formula; symmetry; case; method; result
Zn3TeSe2; Cc; -; r2SCAN+rVV10; compression modulus 62 GPa
LiSrSb; Pnma; -; AMSET without the carriers' screening of phonons (r2SCAN's bands fitted to HSE06's, with spin-orbit coupling); "hole mobility at 900 K (AMSET) 18 cm² V⁻¹ s⁻¹; maximum p-type power factor at 900 K from AMSET 6.9 μW/(cm K²); Seebeck coefficient calculated with AMSET at 900 K and a hole concentration of 10¹⁹ cm⁻³ 338 μV/K; dimensionless figure of merit at 900 K, optimized over hole concentration, for an assumed phonon thermal conductivity 0.44; AMSET-calculated p-type mobility at 900 K along the axis with the second-highest mobility 16 cm² V⁻¹ s⁻¹; hole POP scattering rate at 900 K (undoped crystal) 240.0 per ps"
Na2GeO3; Cmc2_1; -; DFT (r2SCAN); "κL along the highest-κ direction at 300 K (r2SCAN, BTE) 6.16 W m-1 K-1; r2SCAN isotope effect P = (κ_pure − κ_nat)/κ_nat on the lattice thermal conductivity at 300 K 0.48 %"
Sr2NCl; R-3m; -; optB86b-vdW; formation enthalpy -1.7 eV/atom
nickel oxide (Ni5O6); C2/m; -; DFT (r2SCAN); "density 6.21 g cm⁻³; ΔE vs. competing phases 44 meV per atom; atomization energy per atom 4.77 eV/atom"
(210) B27 TiSi surface; -; -; DFT (r2SCAN); surface energy γ 1.6 J/m^2
CaAg2Al3 intermetallic; P6/mmm; (20-21) face; DFT (r2SCAN); surface energy γ 1.1 J/m^2
Tb2CTe; R-3m; -; DFT (r2SCAN); formation enthalpy -1.1 eV/atom
SrBi2O6; P-31m; -; hybrid DFT (HSE06); calculated minimum direct energy gap 2.95 eV
CaSiTeO6; P312; temperature: 300; DFT-PBEsol; "lattice thermal conductivity along the most conductive direction at 300 K from the Boltzmann transport equation with PBEsol 15.13 W m-1 K-1; κl,avg (300 K, isotopically pure, BTE, PBEsol) 12.17 W m-1 K-1; relative contribution of four-phonon processes to the scattering of heat-carrying modes at 300 K, from the Boltzmann transport equation with the PBEsol functional 4.0 %; Λ50 (PBEsol phonon BTE, 300 K) 41.4 nm; a-axis lattice thermal conductivity at 300 K (BTE, PBEsol) 15.13 W m-1 K-1; BTE-calculated LTC parallel to the b axis at 300 K using the PBEsol functional 15.13 W m-1 K-1"
NbSeS; P-3m1; -; r2SCAN+rVV10; "density 5.38 g cm⁻³; ΔE vs. competing phases 11 meV per atom; atomization energy per atom 5.30 eV/atom; density of states at the Fermi energy 0.39 per eV per atom"
PbGeO3; R-3; -; a fit to the RPA's screening (on r2SCAN's bands); range-separation parameter μ 1.24 Å⁻¹
barium bismuth oxide (Ba4Bi2O); I4mm; -; Boltzmann equation in r2SCAN; "wave-like tunneling fraction of the lattice thermal conductivity at 300 K from the Boltzmann transport equation with r2SCAN 8.52 %; lattice thermal conductivity anisotropy ratio κ_max/κ_min at 300 K (BTE, r2SCAN) 2.08; smallest principal value of the lattice thermal conductivity tensor at 300 K from the Boltzmann transport equation with r²SCAN 0.71 W m-1 K-1; mean relative phonon linewidth at 300 K (BTE, r2SCAN) 3.71 %; r2SCAN direction-averaged lattice thermal conductivity κL at 300 K 1.22 W m-1 K-1"
La2MgGeO6; P2_1/c; temperature: 300; DFT (r2SCAN); phonon thermal conductivity along the c axis at 300 K from r2SCAN Boltzmann transport calculations 2.85 W m-1 K-1
bismuth rhenium oxide (BiRe2O6); C2/c; -; DFT (r2SCAN); "ωp,mid/ωp,max (principal values) 0.99; solar absorptance of a flat surface 64 %; visible light transmission (VLT) at 10 nm film thickness 67 %; plasmonic figure of merit −ε′/ε″ at 633 nm 0.00; reflectance R at λ = 633 nm 27 %; variation of reflectance R with polarisation at 633 nm 22 points"
V2Si2O7; P-1; -; r2SCAN+U; "density 3.77 g cm⁻³; ΔE vs. competing phases 44 meV per atom"